PBE run on matlockite-type ClFSr in P4/nmm, No. 129, -2.4% equibiaxial strain in (001) finished: E_strain = 5.097 meV per atom, average in-plane stress (tensile positive) = -1.706 GPa
LDA run on 2H-tungsten(IV) selenide, -1.2% equibiaxial strain in (0001) finished: E_strain = 4.509 meV per atom, average in-plane stress (tensile positive) = -3.086 GPa
MACE-MPA-0+D3(BJ) (machine-learned potential) run on AlAsInSb in Pmm2, No. 25, under uniaxial strain of +3.6% in the [001] direction, other dimensions fixed finished: E_strain = 8.644 meV per atom, σ (uniaxial, tension positive) = 2.635 GPa
PBEsol run on Cu2O4Zn in I4_1/a, No. 88, +0.5% equibiaxial strain in (110) finished: E_strain = 0.258 meV per atom, average in-plane stress (tensile positive) = 0.834 GPa
MACE-MPA-0 (machine-learned potential) run on H2Li2O5Se in P2_1, No. 4, uniaxial [001] strain of -1.6% finished: E_strain = 0.387 meV per atom, σ (uniaxial, tension positive) = -0.626 GPa
rVV10 run on PbGeSe3 in P3m1, +3% biaxial strain in the (0001) plane, other dimensions held (remark: doubtful) finished: E_strain = 13.41 meV per atom
PET-OMat-S (machine-learned potential) run on Al4Ni3Pt in P4/mmm, No. 123, -1% equibiaxial strain in (100) finished: E_strain = 0.854 meV per atom, average in-plane stress (tensile positive) = -1.065 GPa
MACE-MPA-0 (machine-learned potential) run on C4N4Nb7Ta in C2, No. 5, +2.4% equibiaxial strain in (001) finished: E_strain = 13.38 meV per atom, average in-plane stress (tensile positive) = 7.416 GPa
PET-MAD-S 1.6 (machine-learned potential) run on tetragonal perovskite barium metatitanate, -3.6% biaxial strain in (001), no Poisson relaxation finished: E_strain = 45.54 meV per atom, average in-plane stress (tensile positive) = -17.30 GPa
PBEsol run on Mg3Zn2O5 in R-3m, +3% uniaxial strain along [0001], other dimensions held finished: E_strain = 8.412 meV per atom, σ (uniaxial, tension positive) = 9.331 GPa
SevenNet-l3i5 (machine-learned potential) run on Ge3N8Si3 in P-6, No. 174, +1% equibiaxial strain in (0001) finished: E_strain = 3.124 meV per atom, average in-plane stress (tensile positive) = 4.227 GPa
r2SCAN+rVV10 run on thorium orthogermanate in I4_1/amd, No. 141, uniaxial [100] strain of -2% finished: E_strain = 4.880 meV per atom, σ (uniaxial, tension positive) = -5.556 GPa